Simulation summary

Task: estimate the RPBE-D3(0) on r²SCAN+rVV10 geometries result for one Ar atom on free-standing graphene with a six-atom hole (one ring) (remark: r2SCAN+rVV10 missed its lab check on the few such cases measured; partly strain, at r2SCAN+rVV10's lattice constant).
Answer: ΔETS for permeation (vs. free gas) 0.59 eV and activation energy for permeation from the physisorbed state 0.68 eV

Q: What does r²SCAN+rVV10 give for one O2 molecule on free-standing monolayer h-BN with a six-atom hole (one ring) whose 6 rim atoms each carry one H (remark: r2SCAN+rVV10 missed its lab check on the few such cases measured; bonds of the sheet break open; the molecule pulls one of the sheet's atoms from its place; one such state, which may not be the lowest)?
A: The energy relative to the free gas (dissociated and chemisorbed) is -6.78 eV.

Q: What does r²SCAN+rVV10 give for one molecule of NH₃ on a freestanding graphene monolayer missing two fused six-membered rings (10 atoms), with one hydrogen atom on each of the 8 pore-edge atoms (remark: r2SCAN+rVV10 missed its lab check on the few such cases measured)?
A: The ΔETS for permeation (vs. free gas) is 0.083 eV, the E_ads (physisorption, negative = bound) is -0.350 eV and the activation energy for permeation from the physisorbed state is 0.43 eV.

Q: What does RPBE-D3(0) on r²SCAN+rVV10 geometries give for one He atom on unsupported monolayer graphene containing a six-atom ring vacancy with substitutional O at its 6 edge sites (remark: r2SCAN+rVV10 missed its lab check on the few such cases measured; partly strain, at r2SCAN+rVV10's lattice constant)?
A: The ΔETS for permeation (vs. free gas) is 0.005 eV and the activation energy for permeation from the physisorbed state is 0.041 eV.